Simulation summary

Crystal; Symmetry; experimental value; Theory; Result
ReTaW2; F-43m, No. 216; -; PET-OMat-S (machine-learned potential); "shear modulus (Hill average) 136.4 GPa; Young's modulus (Hill average) 352.7 GPa; elastic constant C11 483.8 GPa; elastic constant C12 183.3 GPa; elastic constant C44 127.9 GPa; Poisson's ratio (Hill average) 0.293"
Cu; Fm-3m; shear modulus 46 GPa (298 K, annealed), Young's modulus 120 GPa (hard drawn), C11 168 GPa (fcc, single crystal), C12 122.5 GPa (fcc, single crystal, 298 K), C44 75.7 GPa (single crystal, 298 K); SevenNet-l3i5 (machine-learned potential); "shear modulus (Hill average) 40.26 GPa; Young's modulus (Hill average) 111.2 GPa; elastic constant C11 182.6 GPa; elastic constant C12 141.8 GPa; elastic constant C44 63.27 GPa"